Simulation summary

Crystal & Space group & Functional & Electric field gradient V$_{zz}$ at La [×10²¹ V/m²] & η of the EFG at La & Unsigned quadrupole coupling constant (QCC) of La [MHz] & Highest ν$_{NQR}$(La) [MHz] & Electric field gradient V$_{zz}$ at Hf [×10²¹ V/m²] & η of the EFG at Hf \\
\hline
hexagonal Hf1 La3 P5 & P6$_{3}$/mcm, No. 193 & DFT-r2SCAN & 8.24 & 0.67 & 41.1 & 8.38 & -11.0 & 0.00 \\